Computed values

MoSi2-type Zr2Pd [I4/mmm]; DFT (PBEsol) (remark: doubtful); DOS within ~0.2 eV of E_F 0.674 states/eV per atom; mean Fermi velocity ⟨v_F⟩ 4.257 10⁵ m/s
Ba2Zn2Al [Immm]; DFT (PBEsol); DOS within ~0.2 eV of E_F 0.684 states/eV per atom; Hill-averaged shear modulus G_H 16.70 GPa; VRH Young's modulus 42.35 GPa; polycrystalline Poisson's ratio ν (Hill average) 0.268; polycrystalline longitudinal sound velocity 3.239 km s⁻¹; transverse elastic wave velocity in the polycrystal 1.824 km s⁻¹
Zr6FeIn2 [P-62m]; r2SCAN meta-GGA; DOS within ~0.2 eV of E_F 1.127 states/eV per atom
V4GaGe [P4/mmm]; HSE06 hybrid DFT; DOS within ~0.2 eV of E_F 0.410 states/eV per atom
MoPt6Zn [P4/mmm]; r2SCAN-L; DOS within ~0.2 eV of E_F 0.684 states/eV per atom
BaLuTe2 [R-3m]; r2SCAN meta-GGA; DOS within ~0.2 eV of E_F 0.437 states/eV per atom; mean Fermi velocity ⟨v_F⟩ 5.962 10⁵ m/s; unscreened plasma energy averaged over polarisation directions 3.905 eV; ω_p (basal plane) 4.038 eV; c-axis Drude plasma frequency 3.623 eV; ρ × λ (directional average) 22.21 10⁻¹⁶ Ω m²
Ag2CdGeS2Te2 [Fmm2]; MS0; DOS within ~0.2 eV of E_F 0.059 states/eV per atom
CoNiZnSi [F-43m]; DFT-LDA; DOS within ~0.2 eV of E_F 0.786 states/eV per atom; mean Fermi velocity ⟨v_F⟩ 3.592 10⁵ m/s; maximum atom-resolved spin moment 0.000 Bohr magnetons
PtRhB2 [I-4m2], at 3 GPa; HSE06 hybrid DFT; DOS within ~0.2 eV of E_F 0.329 states/eV per atom; mean Fermi velocity ⟨v_F⟩ 6.698 10⁵ m/s
Zr3V2CN4 [P3m1]; r2SCAN meta-GGA; DOS within ~0.2 eV of E_F 0.359 states/eV per atom; spin polarisation near the Fermi level 0.84 %; maximum atom-resolved spin moment 0.558 Bohr magnetons
WRh4Al3 [P4/mmm]; DFT-LDA; DOS within ~0.2 eV of E_F 0.338 states/eV per atom
SrNiSi [P4/nmm]; r2SCAN meta-GGA; DOS within ~0.2 eV of E_F 0.573 states/eV per atom; unscreened plasma energy averaged over polarisation directions 4.156 eV; ω_p (basal plane) 4.593 eV; c-axis Drude plasma frequency 3.104 eV; ρ × λ (directional average) 15.52 10⁻¹⁶ Ω m²; resistivity–mean free path product in the basal plane 12.68 10⁻¹⁶ Ω m²
Ta3Cr [P4/mmm], +1% biaxial strain in the (100) plane; MS1; DOS within ~0.2 eV of E_F 1.127 states/eV per atom; mean Fermi velocity ⟨v_F⟩ 4.474 10⁵ m/s; energy difference ΔE with respect to the unstrained lattice 2.329 meV per atom; average in-plane normal stress (+ tensile, − compressive) 2.405 GPa
ordered Sn0.375Ge0.625 [P-4m2]; DFT-LDA; DOS within ~0.2 eV of E_F 0.075 states/eV per atom
B2 VRu, +1.5% uniaxial strain along [111]; GW (G₀W₀@PBEsol); DOS within ~0.2 eV of E_F 1.707 states/eV per atom; mean Fermi velocity ⟨v_F⟩ 2.611 10⁵ m/s
Ba2Au2Sn [Immm]; DFT (PBEsol); DOS within ~0.2 eV of E_F 0.339 states/eV per atom; Hill-averaged shear modulus G_H 20.07 GPa; VRH Young's modulus 52.90 GPa; polycrystalline Poisson's ratio ν (Hill average) 0.318; polycrystalline longitudinal sound velocity 2.892 km s⁻¹; transverse elastic wave velocity in the polycrystal 1.494 km s⁻¹